Calculated properties

## 3C-SiC, Au atom occupying a Si lattice site (Au_Si), 3C polytype, charge +1, spin 1, about C1 symmetry, nucleus: C with 3 Si at 1.86 to 1.89 Å and 1 Au at 2.11 Å, 3.46 Å from the atom with the most spin
HSE results
remark: the ground state is unsure
isotropic ¹³C hyperfine coupling constant: 15.7 MHz
axial component b of the carbon-13 hyperfine tensor (A∥ = a + 2b): 15.1 MHz
site spin magnetisation (Voronoi-cell integration): 0.342 electrons
atomic s spin population ρ_s (PAW sphere): 0.010 electrons
PAW-sphere p spin population of the atom: 0.183 electrons

## alpha-Al2O3, Al vacancy paired with a C atom occupying an Al lattice site (V_Al–C_Al), charge 0, spin 1, about C1 symmetry, nucleus: C with 3 O at 1.28 to 1.29 Å, part of the defect, 6.87 Å from the atom with the most spin
r2SCAN on HSE06 geometries results
remark: the ground state is unsure; in a test radical the isotropic part was over 25% off the all-electron value
isotropic ¹³C hyperfine coupling constant: -0.02 MHz
axial component b of the carbon-13 hyperfine tensor (A∥ = a + 2b): 0.31 MHz

## cubic C (No. 227), monovacancy paired with substitutional Be (V_C–Be_C), charge +1, spin 1/2, about Cs symmetry, nucleus: C with 4 C at 1.52 to 1.56 Å, 3.99 Å from the atom with the most spin, mean of 4 alike
HSE results
remark: may not be the lowest state of this charge
isotropic ¹³C hyperfine coupling constant: 12.6 MHz
axial component b of the carbon-13 hyperfine tensor (A∥ = a + 2b): 1.82 MHz
site spin magnetisation (Voronoi-cell integration): 0.015 electrons
atomic s spin population ρ_s (PAW sphere): 0.002 electrons
PAW-sphere p spin population of the atom: 0.008 electrons

## monoclinic HfO2, La atom occupying a Hf lattice site paired with a C atom occupying an O lattice site (La_Hf–C_O), charge -2, spin 1/2, on the O site with 4 Hf at a mean 2.20 Å, about C1 symmetry, nucleus: C with 3 Hf at 2.15 to 2.20 Å and 1 La at 2.37 Å, part of the defect and with the most spin
PBEsol on HSE06 geometries results
isotropic ¹³C hyperfine coupling constant: 35.3 MHz
axial component b of the carbon-13 hyperfine tensor (A∥ = a + 2b): 54.5 MHz
site spin magnetisation (Voronoi-cell integration): 0.654 electrons

## monoclinic ZrO2, Hf atom occupying a Zr lattice site paired with a C atom occupying an O lattice site (Hf_Zr–C_O), charge +3, spin 1/2, on the O site with 3 Zr at a mean 2.09 Å, about C1 symmetry, nucleus: C with 2 O at 1.38 to 1.39 Å, 2 Zr at 2.33 to 2.64 Å and 1 Hf at 2.46 Å, part of the defect and with the most spin
HSE results
isotropic ¹³C hyperfine coupling constant: 89.7 MHz
axial component b of the carbon-13 hyperfine tensor (A∥ = a + 2b): 56.8 MHz
site spin magnetisation (Voronoi-cell integration): 0.523 electrons
atomic s spin population ρ_s (PAW sphere): 0.022 electrons
PAW-sphere p spin population of the atom: 0.282 electrons

## monoclinic Ga2O3, Mg atom occupying a Ga lattice site paired with a C atom occupying an O lattice site (Mg_Ga–C_O), charge +2, spin 1/2, on the O site with 3 Ga at a mean 1.91 Å and the Ga site with 6 O at a mean 2.00 Å, about C1 symmetry, nucleus: C with 2 O at 1.37 to 1.40 Å and 1 Ga at 2.01 Å, part of the defect and with the most spin
PBEsol on HSE06 geometries results
isotropic ¹³C hyperfine coupling constant: 90.2 MHz
axial component b of the carbon-13 hyperfine tensor (A∥ = a + 2b): 61.9 MHz
site spin magnetisation (Voronoi-cell integration): 0.585 electrons